{"formula": "In3GaNSb3", "sg": "No. 6", "xc": "optB88-vdW", "remark": "doubtful: it includes the strain energy of another functional's geometry", "formation energy [eV/atom]": 0.01}
{"formula": "VSnO4", "sg": "No. 31", "xc": "GGA-PBEsol", "shear modulus (Hill average) [GPa]": 44.30, "Young's modulus (Hill average) [GPa]": 109.2, "largest spin moment on one atom [μB]": 0.866, "Poisson's ratio (Hill average)": 0.232, "longitudinal speed of sound in a polycrystal [km/s]": 4.878, "transverse speed of sound in a polycrystal [km/s]": 2.882}
{"formula": "TaNbInC", "sg": "No. 164", "xc": "r²SCAN", "formation energy [eV/atom]": -0.52}
{"formula": "C5H11NO2", "sg": "No. 14", "case": "at 2 GPa", "xc": "HSE06+D3(BJ)", "calculated band gap [eV]": 7.53}
{"formula": "Ni7AgIn4", "sg": "Imm2", "xc": "BEEF-vdW", "remark": "doubtful: it includes the strain energy of another functional's geometry", "formation energy [eV/atom]": 0.05}
{"formula": "C4H7BrINTe2", "sg": "No. 9", "case": "-1% uniaxial strain along [001]", "xc": "PBE0-1/3", "calculated band gap [eV]": 3.99}
{"formula": "TiNbCu4Al2", "sg": "No. 123", "case": "+2% biaxial strain in the (001) plane", "xc": "r²SCAN", "volume [Å³/atom]": 13.9}
{"formula": "Cr11Si5", "sg": "Pm-3m", "xc": "r2SCAN+rVV10", "remark": "doubtful", "magnetic moment [μB/atom]": 0.62}
{"formula": "NaLi2MoO4", "sg": "No. 121", "xc": "r2SCAN-L", "largest spin moment on one atom [μB]": 0.726, "median energy of the optical transitions [eV]": 6.870}
{"formula": "C10Br8N2", "sg": "P21/c", "xc": "vdW-DF3-opt1", "remark": "doubtful: it includes the strain energy of another functional's geometry", "formation energy [eV/atom]": 0.32}
{"formula": "CsRb2TcO4", "sg": "No. 121", "xc": "SCAN", "remark": "doubtful: it includes the strain energy of another functional's geometry", "formation energy [eV/atom]": -1.76}
{"formula": "Co4AuSn5", "sg": "No. 123", "xc": "MACE-MPA-0 (machine-learned potential)", "formation energy [eV/atom]": 0.12}
{"formula": "VO2 (vanadium dioxide)", "sg": "No. 58", "case": "on the lattice of MnO2", "xc": "WC", "magnetic moment [μB/atom]": 0.33}
{"formula": "simple cubic phosphorus", "xc": "HSE06+D3(BJ)", "remark": "doubtful", "shear modulus (Hill average) [GPa]": 48.16, "Young's modulus (Hill average) [GPa]": 131.2, "Poisson's ratio (Hill average)": 0.362, "expt.": "P (white, I-43m): shear modulus 1.77 GPa, Young's modulus 4.61 GPa, Poisson's ratio 0.335"}
{"formula": "NiPd2", "sg": "No. 12", "case": "at 16 GPa", "xc": "r²SCAN", "calculated band gap [eV]": 0.00}
{"formula": "PdAu3Ga6", "sg": "No. 156", "xc": "PET-OMAD-S (machine-learned potential)", "volume [Å³/atom]": 18.1}
{"formula": "FrLiHgSe2", "sg": "No. 119", "xc": "HSE", "calculated band gap [eV]": 1.62}
{"formula": "Y2Cu2Se", "sg": "No. 187", "xc": "r²SCAN", "density [g/cm³]": 5.950, "mean distance to the nearest neighbour [Å]": 2.732, "lattice constant a [Å]": 4.031, "lattice constant c [Å]": 7.613, "mean distance from the Se site to its 6 nearest neighbours [Å]": 3.021}
{"formula": "AlGa4NP4", "sg": "R3m", "case": "-4.5% biaxial strain in the (0001) plane", "xc": "GFN1-xTB (tight binding)", "energy relative to the unstrained cell [meV/atom]": 45.16, "mean in-plane stress, positive in tension [GPa]": -8.400}
{"formula": "Co3IrNi2", "sg": "No. 10", "xc": "PBEsol+DMFT", "calculated band gap [eV]": 0.00}
{"formula": "W2MoSiC4", "sg": "No. 156", "case": "-3% biaxial strain in the (0001) plane", "xc": "HSE", "calculated band gap [eV]": 0.00}
{"formula": "CaYIr2Ga", "sg": "No. 44", "xc": "HISS", "volume [Å³/atom]": 20.0}
{"formula": "Ba2In5Al3", "sg": "P-4m2", "case": "-1.5% biaxial strain in the (001) plane", "xc": "r²SCAN", "energy relative to the unstrained cell [meV/atom]": 3.562, "mean in-plane stress, positive in tension [GPa]": -1.351}
{"formula": "ScHfCoZn", "sg": "No. 99", "case": "spins alternating (001) planes", "xc": "GGA-PBEsol", "remark": "doubtful", "largest spin moment on one atom [μB]": 0.275}